First-principles data

formula & case & theory & remark & calculated band centre of the majority-spin Mn d impurity band in the band gap above the VBM [eV] & calculated E$_d$,min − E$_V$ for the majority-spin Mn d level in the gap [eV] & calculated E$_{top}$ of the majority-spin Mn d gap level − E$_{VBM}$ [eV] & filling of the majority-spin manganese d level in the gap [%] & Mn character of the majority spin in-gap Mn d level [%] \\
\hline
2H-WSe2 (P63/mmc) with Mn on 4.17% of the W sites (6.7×10²⁰ cm⁻³) & bulk layered crystal, periodic array of neutral dopants, at the undoped r2SCAN+rVV10 lattice, site symmetry mm2, no spin-orbit coupling & r2SCAN on r2SCAN+rVV10 geometries & not checked against measurements; another form is close in energy, and other methods may prefer it; the valence band edge is ill-defined & 0.91 & 0.75 & 1.03 & 0.0 & 42 \\